According to PBEsol, the (010) surface of AuGaTe3 (space group P-1) (6.4 Å film) has an electron affinity of 4.30 eV.
According to MACE-MPA-0 (machine-learned potential), the point defect V$_\text{Y}$[0] in Y$_{4}$ZrN$_{5}$ (space group No. 87) (30-atom cell, from the pure elements) has a defect formation energy of 4.75 eV.
According to HSE06, the (001) face of BeTlBr$_{3}$ (space group No. 12) (5.4 Å film) has a calculated band gap of 4.79 eV.
According to rev-vdW-DF2, the (110) surface of ZrTiPdIn (space group P4mm) (10.6 Å film) has a density of states within about 0.2 eV of the Fermi level of 0.977 states/eV per atom.
According to PBEsol, the point defect Zn$_\text{In}$ in monoclinic InNbO$_{4}$ (1 in 4) has a net spin moment of the cell of 0.995 μB and a largest spin moment on one atom of 0.115 μB.
At the r2SCAN+D3(BJ) level, the (100) surface of GaAl4N2P3 (space group I-4m2) (7.2 Å film) shows a surface energy of 1.11 J/m².
According to SG4, the point defect Li$_\text{Mg}$ in SrMg$_{2}$Rh (space group No. 63) (1 in 16) (remark: doubtful: it includes the strain energy of another functional's geometry) has a substitution energy of 0.44 eV.
At the HSE06 level, the (110) face of Y$_{5}$ScCu$_{4}$ (space group No. 123) (4.8 Å film) shows a density of states within about 0.2 eV of the Fermi level of 0.694 states/eV per atom.